{"compound": "RbAuO", "space_group": "I4/mmm", "method": "r²SCAN", "phonon free energy at 50 K [meV per atom]": 35, "phonon free energy at 100 K [meV per atom]": 28, "phonon free energy at 200 K [meV per atom]": 3, "phonon free energy at 298 K [meV per atom]": -31, "phonon free energy at 600 K [meV per atom]": -179, "phonon free energy at 1000 K [meV per atom]": -434}
{"compound": "HfNi₂Si₂", "space_group": "I4/mmm", "method": "r²SCAN", "hafnium phonon band centre [1/cm]": 104, "nickel phonon band centre [1/cm]": 208, "silicon phonon band centre [1/cm]": 363}
{"compound": "cubic boron nitride", "method": "r²SCAN", "electron Fröhlich parameter αe": 0.469, "e⁻ polaron binding energy [meV]": 76, "electron-polaron mass m_pol [m_e]": 0.42, "Fröhlich coupling constant α for holes": 0.645, "binding energy E_pol of a hole polaron [meV]": 105, "polaron-renormalized hole effective mass [m_e]": 0.83}
{"compound": "La3CuGeS7", "space_group": "P63", "method": "r²SCAN", "energy above hull (E_hull) [meV per atom]": 0.0, "E_coh [eV/atom]": 5.16, "density [g/cm3]": 4.69}